Calculations on a (11-20) slab of Ba3In(BO3)3 (space group R-3) (terminated by a half-occupied layer of Ba2O2, with Ba beneath, from the bulk band edges) with r2SCAN yield an E_vac − E_CBM of -0.58 eV.

Calculations on the (331) surface of InWO4 (space group Cmmm) (ending in O over InWO2, from the bulk band edges) with r²SCAN+U yield an E_vac − E_CBM of 4.69 eV.

With r2SCAN, we obtain for a (10-11) slab of Y2(CN2)3 (yttrium carbodiimide) (space group R-3c) (CN2-terminated, with N beneath, from the bulk band edges) an E_vac − E_CBM of 2.54 eV.

Calculations on a (110) slab of Ag2SnTeSe2 (space group Cmc2_1) (AgSnTeSe-terminated, with Ag beneath, from the bulk band edges) with r²SCAN+rVV10 yield an E_vac − E_CBM of 5.04 eV.